Task: estimate the DFT (PBEsol) result for the CaZn2Si2 (100) surface [I4/mmm, no. 139] (4.2 Å thin film).
Answer: specific surface energy 1.0 J/m^2